Computed values

When Ca2SiF8(0 0 1) surface [C2/m] (Ca-terminated, with 3 F beneath) is calculated with DFT-r2SCAN, the offset of occupied surface levels above the VB edge is 0.62 eV and the isotropic surface stress f (tensile positive) is 0.0 N/m.
We ran r²SCAN+U on CrCs2H4F10(0 1 1) surface [P2_1/c] (terminated by HF (out of CsH2F), with HF2, CsH (out of CsH2F) and F beneath) and found that its offset of occupied surface levels above the VB edge is 0.19 eV and its isotropic surface stress f (tensile positive) is 0.1 N/m.
We ran r²SCAN+U+rVV10 on the (10-14) face of molysite (ferric chloride) [R-3] (Cl-terminated, with FeCl2 beneath) and found that its offset of occupied surface levels above the VB edge is 0.19 eV and its isotropic surface stress f (tensile positive) is -0.1 N/m.
When dolomite-type MnSnB2O6(01-12) surface (terminated by half a plane of O, with half a plane of B2O2, half a plane of O and MnSn beneath) is calculated with r²SCAN+U, the offset of occupied surface levels above the VB edge is 0.12 eV, the empty surface state depth below E_C is 0.12 eV and the isotropic surface stress f (tensile positive) is 1.0 N/m.